Calculated properties

Formula  Space group  Method  Result
trigonal V2Fe  P-3m1  r²SCAN  heat of formation -0.07 eV/atom
LaBeH5  Imm2  r²SCAN  worst-axis ρ0λ 243 ×10⁻¹⁶ Ω m²
cubic ScMgZrIr  F-43m  r²SCAN  volume 18.8 Å³ per atom
monoclinic Hf2TiS6  C2/m  r2SCAN+rVV10  Ti–S nearest-neighbor distance 2.43 Å; Hf–S nearest-neighbor distance 2.51 Å